At the PBEsol level, monoclinic Ca₄SeSF₄ (C2/m, monoclinic) shows a static k value of 9.8. At the PBEsol level, CaIrCu (Imma) shows an E_f of -0.30 eV/atom. At the DD-r²SCANH+SOC level, orthorhombic CsLi₂Sb (Pmmn, orthorhombic) shows a calculated band gap of 1.87 eV. According to PET-OMAD-S (machine-learned potential), La2PdIrMg4 (Amm2) has a lowest optical phonon frequency at Γ (imaginary shown as negative) of 57.31 1/cm. At the r2SCAN level, monoclinic Ba₂LaNbO₆ (C2/m, monoclinic) shows a lowest optical phonon frequency at Γ (imaginary shown as negative) of 64.25 1/cm, an ε_∞ (isotropic average) of 4.489 and a long-wavelength index of refraction (isotropic average) of 2.119. At the PBEsol level, orthorhombic CoNi₂Cu₃Zn₃Al₃ (Cmm2, orthorhombic) shows an E_f of -0.30 eV/atom. At the r2SCAN level, Pb2Cd2SeTe3 (Pm) shows an average distance d_avg from Pb to the 3 nearest atoms of 3.059 Å. According to r2SCAN, Ca4TeSe3 (R-3m) (on the lattice of Sr4TeSe3) has a lowest optical phonon frequency at Γ (imaginary shown as negative) of 48.12 1/cm, an ε_∞ (isotropic average) of 5.048, a long-wavelength index of refraction (isotropic average) of 2.247 and a birefringence (n_e − n_o) of -0.006. According to PBEsol, SrCdO2 (P3121) has an elastic stiffness coefficient c33 of 106.9 GPa, an elastic stiffness coefficient c44 of 15.18 GPa, a Voigt-Reuss-Hill Poisson ratio ν_VRH of 0.435, a longitudinal sound speed in the polycrystalline material of 4.240 km/s, a v_t (polycrystal) of 1.442 km/s and an elastic Debye temperature θ_D of 187.7 K. At the LDA level, RbTaSCl4 (C2) shows an E_f of -1.63 eV/atom. At the HSEsol level, tetragonal K₂BeO₂ (I4/mmm, tetragonal) shows a volume of 17.7 Å³/atom. At the r2SCAN level, trigonal AlBNP (P3m1, trigonal) (at 20 GPa) shows a calculated band gap of 1.20 eV. According to PBEsol, Hf3NbCN3 (Pmm2) has a density of 12.45 g/cc, a mean NN distance of 2.226 Å, an a-axis lattice constant of 3.179 Å, a unit cell dimension b of 4.492 Å, a c of 6.373 Å and a mean bond length between the Nb site and its 6 nearest neighbours of 2.255 Å. At the GLLB-SC level, monoclinic Zr₂PbGeS₆Se₂ (Cm, monoclinic) (+0.5% isotropic strain within the (100) plane) shows a calculated band gap of 1.13 eV. According to DD-r²SCANH, trigonal K₃LuTa₂O₈ (P3̄m1, trigonal) has a calculated band gap of 7.66 eV. According to HSE06, GaVO4 (I-4) (at 4 GPa) (remark: without LO-TO splitting) has a highest-frequency Γ mode without LO–TO splitting of 965 1/cm. According to rVV10, monoclinic WMoTe₃Se (Cm, monoclinic) (remark: doubtful: it relaxed to a cell whose proportions differ from the given one's by over 8%) has a maximum zone-centre phonon frequency ω_max of the modelled cell of 295.5 1/cm. According to LDA, Ni2CuAl (P4/mmm) has a volume of 10.8 Å³/atom. According to rVV10, rhombohedral Bi₃AlTe₆ (R3m, rhombohedral) (remark: without LO-TO splitting) has a highest-frequency Γ mode without LO–TO splitting of 239 1/cm. At the SevenNet-l3i5 (machine-learned potential) level, monoclinic Ge₂STe (Cm, monoclinic) (+0.5% isotropic strain within the (100) plane) (remark: doubtful: it relaxed to a cell whose proportions differ from the given one's by over 8%) shows a volume of 25.1 Å³/atom. At the SCAN+rVV10 level, rhombohedral GaAl₆As₅Sb₂ (R3m, rhombohedral) shows an effective mass of electrons of 0.10 m₀. According to OFR2, cubic TiW (Fd3̄m, cubic) has an E_f of -0.03 eV/atom. According to rVV10, Zr3S2Se2Te2 (P3m1) has an average DOS within approximately ±0.2 eV of the Fermi level of 0.251 states/eV per atom, a G_Hill of 19.59 GPa, a VRH Young's modulus of 49.09 GPa, an elastic stiffness coefficient c11 of 91.53 GPa, an elastic stiffness coefficient c12 of 21.50 GPa and an elastic stiffness coefficient c13 of 13.13 GPa. At the WC level, Ge (P43212) shows a calculated band gap of 0.42 eV. According to PBEsol, tetragonal Zr₃Pd₄Bi₄ (I4̄2m, tetragonal) has an effective mass of electrons of 0.25 m₀. At the HSE06 level, GaAl2NP2 (P3m1) shows an a-axis lattice constant of 3.599 Å, a c of 9.004 Å, a density of 3.282 g/cc, a mean NN distance of 2.149 Å, a shortest Ga–X distance (X in the first shell) of 1.967 Å and a distance from Ga to its farthest first-shell neighbor of 1.967 Å. At the PBEsol level, monoclinic Ga₅AsSb₄ (Cm, monoclinic) (using the In₅AsSb₄ cell parameters) shows a lowest optical phonon frequency at Γ (imaginary shown as negative) of 52.74 1/cm. At the HSE06 level, tetragonal SrCaGa (P4/nmm, tetragonal) shows a lowest optical phonon frequency at Γ (imaginary shown as negative) of 64.78 1/cm. According to r2SCAN, rhombohedral La₂CoSn (R3m, rhombohedral) (-1.6% isotropic strain within the (112̄0) plane) has a volume of 25.1 Å³/atom. At the r2SCAN level, orthorhombic Ba₂Br₅ (Ibam, orthorhombic) shows a lowest optical phonon frequency at Γ (imaginary shown as negative) of 38.67 1/cm. According to PET-OMat-S (machine-learned potential), Al5PAs2Sb2 (Imm2) (remark: without LO-TO splitting) has a highest-frequency Γ mode without LO–TO splitting of 395 1/cm. According to r2SCAN, tetragonal ScHfCu₄ (P4/mmm, tetragonal) has an average DOS within approximately ±0.2 eV of the Fermi level of 0.384 states/eV per atom, a directionally averaged bare plasma frequency of 3.635 eV, an intraband plasma energy for polarisation parallel to the basal plane of 4.219 eV, a (ρλ)_avg over directions of 17.96 10⁻¹⁶ Ω m² and a ρ_0λ within the basal plane of 13.04 10⁻¹⁶ Ω m².